Calculated properties

* Nb_Hf in the TiN(001)–m-HfO2(010)–TiN(001) capacitor stack with 3.7 surplus O per nm², 2.9 Å from the outermost electrode plane at interface 1, site bonded to 6 O, 9.4×10¹³ cm⁻²: PBEsol (remark: one site in one model; not checked against measurements) formation energy at the electrode's Fermi level (against bcc Nb and hcp Hf) 2.39 eV
* substitutional Al_Ti in a TiN(111)/o-Hf0.5Zr0.5O2/TiN(111) stack, 6.3×10¹³ cm⁻² in the electrode's outermost atomic plane at interface 1, on a site with bonds to 3 N, 1 O and 1 Zr: r2SCAN (remark: one site in one model; includes another atom's leaving its site; not checked against measurements) formation energy at the electrode's Fermi level, against fcc Al and hcp Ti 1.22 eV
* Cl substituting for O in a W(110)/monoclinic HfO2(010)/W(110) stack, 1.9 angstrom from the electrode's outer atomic plane at interface no. 1, bonding partners 1 Hf and 2 W, 9.4×10¹³ per square centimetre: HSE06 (remark: one site in one model; includes another atom's leaving its site; not checked against measurements) defect formation energy at the electrode Fermi level, referenced to Cl2 and O2 molecules 2.34 eV
* O substituting for N in a stack of amorphous SiO2 sandwiched between TiN(001) electrodes, with 1.7 nm⁻² of excess O, at interface 1, in the electrode monolayer next to the oxide, with 5 Ti–defect bonds, 8.6×10¹³ cm⁻²: HSE06 (remark: one site in one model; not checked against measurements) defect formation energy at the electrode Fermi level, referenced to O2 and N2 molecules -2.18 eV